Computed values

the cesium rubidium titanium chloride CsRbTiCl<sub>6</sub> (F-43m, cubic) was studied in DFT (PBEsol), where its density equals 3.140 g/cm^3, its mean nearest-neighbour (NN) spacing equals 2.609 angstrom, its a-axis length equals 10.04 angstrom and its mean distance between the titanium site and the 6 closest atoms equals 2.339 angstrom.

wurtzite ZnS (P63mc) was studied in DFT (PBEsol), where its density equals 4.199 g/cm^3, its mean nearest-neighbour (NN) spacing equals 2.321 angstrom, its a-axis length equals 3.785 angstrom, its lattice parameter c equals 6.212 angstrom and its mean distance between the sulfur site and the 4 closest atoms equals 2.322 angstrom. Measurements on it find a density of 4.09 g/cm³ (wurtzite 2H, X-ray density) and a = 3.814, c = 6.257 Å (wurtzite).

Within DFT (PBEsol), wurtzite AlP (P63mc) is found to have a density of 2.355 g/cm^3, a mean nearest-neighbour (NN) spacing of 2.365 angstrom, an a-axis length of 3.859 angstrom, a lattice parameter c of 6.337 angstrom and a mean distance between the phosphorus site and the 4 closest atoms of 2.367 angstrom. Experiment gives AlP (cubic, F-43m) a density of 2.4 g/cm³ (300 K).

the cadmium cobalt oxide CdCo<sub>3</sub>O<sub>4</sub> (P3m1, trigonal) was studied in DFT (PBE), where its density equals 5.665 g/cm^3, its mean nearest-neighbour (NN) spacing equals 1.984 angstrom, its a-axis length equals 3.302 angstrom, its lattice parameter c equals 10.96 angstrom and its mean distance between the cobalt site and the 4 closest atoms equals 1.984 angstrom.

ScBSb<sub>2</sub> (Amm2, orthorhombic) was studied in DFT (PBEsol), where its density equals 6.036 g/cm^3, its mean nearest-neighbour (NN) spacing equals 2.400 angstrom, its a-axis length equals 20.20 angstrom, its unit-cell parameter b equals 5.583 angstrom, its lattice parameter c equals 5.839 angstrom and its average first-shell bond length around the Sb site equals 2.270 angstrom.

Within PBE+D3(BJ), ordered VS<sub>0.5</sub>Se<sub>1.5</sub> (P3m1, trigonal) is found to have a density of 5.525 g/cm^3, a mean nearest-neighbour (NN) spacing of 2.435 angstrom, an a-axis length of 3.256 angstrom, a lattice parameter c of 12.14 angstrom and a mean distance between the vanadium site and the 6 closest atoms of 2.448 angstrom.

bcc Fe was studied in DFT (PBE), where its density equals 8.185 g/cm^3, its mean nearest-neighbour (NN) spacing equals 2.451 angstrom, its a-axis length equals 2.830 angstrom and its mean distance between the iron site and the 8 closest atoms equals 2.451 angstrom. In the lab, Fe (Im-3m) shows a density of 7870 kg/m³ (at STP) and a = 2.94 Å (δ (bcc), high-temperature phase).

Within r2SCAN meta-GGA, the titanium tungsten silicide TiWSi<sub>2</sub> (Pmm2, orthorhombic) is found to have a density of 8.210 g/cm^3, a mean nearest-neighbour (NN) spacing of 2.606 angstrom, an a-axis length of 3.078 angstrom, a unit-cell parameter b of 4.013 angstrom, a lattice parameter c of 4.714 angstrom and a mean distance between the tungsten site and the 12 closest atoms of 2.755 angstrom.